Computed values

ωB97M-V//r2SCAN+rVV10 predicts that the reaction O-H* + Hf(NMe2)4 → O-Hf(NMe2)3* + HNMe2 (Hf(NMe2)4 = tetrakis(dimethylamido)hafnium) at a full inhibitor layer of benzotriazole (bound by benzotriazole + OH* → C6H4N3* + H2O; 4.2 per nm²), less one molecule per cell, on amorphous HfO2 with 6.7 OH per nm² (1.19 nm² cell) (remark: not checked against measurements; a surface atom is drawn up, over an unknown barrier; one patch of a glass that a learned potential made) has a reaction energy (from the separated reactants to the adsorbed products) of 0.41 eV and a reaction energy (from the separated reactants to the separated products) of -0.12 eV.